First-principles data

formula & symmetry & system & functional & result \\
\hline
4H-SiC & - & Mg substituting for Si complexed with a F interstitial defect ($\mathrm{Mg_{Si}}$–$\mathrm{F_{i}}$), 4H polytype, charge 0, spin 1/2, on the quasi-cubic site of Si, about Cs symmetry, nucleus: C with 3 Si at 1.85 to 1.86 Å and 1 Mg at 2.19 Å, with the most spin & hybrid DFT (HSE06) & isotropic ¹³C hyperfine coupling a 58.5 MHz; axial ¹³C hyperfine coupling b (A∥ = a + 2b) 57.9 MHz; net spin on the atom (in its Voronoi cell) 0.610 electrons; net s spin on the atom (in its PAW sphere) 0.019 electrons; net p spin on the atom (in its PAW sphere) 0.327 electrons \\
C & Fd$\bar{3}$m & Re substitutional ($\mathrm{Re_{C}}$), charge +1, spin 1, about Td symmetry, nucleus: C with 4 C at 1.52 to 1.54 Å, 5.06 Å from the atom with the most spin, mean of 12 alike & PBEsol on HSE06 geometries & isotropic ¹³C hyperfine coupling a 1.04 MHz; axial ¹³C hyperfine coupling b (A∥ = a + 2b) 0.20 MHz; net spin on the atom (in its Voronoi cell) 0.002 electrons \\